compound & case & functional & remark & smallest-magnitude principal value of the ²⁵Mg hyperfine tensor [MHz] & intermediate-magnitude principal value of the ²⁵Mg hyperfine tensor [MHz] & ²⁵Mg principal hyperfine coupling constant of largest magnitude [MHz] \\
\hline
AlN & B$_{\mathrm{Al}}$-Mg$_{\mathrm{Al}}$ pair, charge 0, spin 1/2, about Cs symmetry, nucleus: Mg with 4 N at 2.02 to 2.12 Å, part of the defect, 3.08 Å from the atom with the most spin & HSE06 & the isotropic part lacks core polarization & 0.07 & 0.16 & -0.23 \\